Task: estimate the HSE06 result for Al3PtWNb (R3m).
Answer: ΘD (elastic) 475.8 K

Q: What does PBEsol give for Li2AcBS4 (I-42m)?
A: The ΘD (elastic) is 359.0 K.

Task: estimate the r²SCAN result for BaNiZnGe2 (F222).
Answer: ΘD (elastic) 205.8 K

Task: estimate the PBEsol result for zirconium(IV) telluride (C2/m).
Answer: ΘD (elastic) 248.2 K

Task: estimate the PBEsol result for scandium orthoniobate (C2/m).
Answer: ΘD (elastic) 497.9 K

Q: What does PBEsol give for PtSbSe (Pmn21)?
A: The ΘD (elastic) is 215.2 K.

Task: estimate the PET-OMat-S (machine-learned potential) result for NiRu3Zr2SiGe2 (Pm).
Answer: ΘD (elastic) 376.9 K

Q: What does PBEsol give for Ti8C3N2 (C2/m)?
A: The ΘD (elastic) is 718.3 K.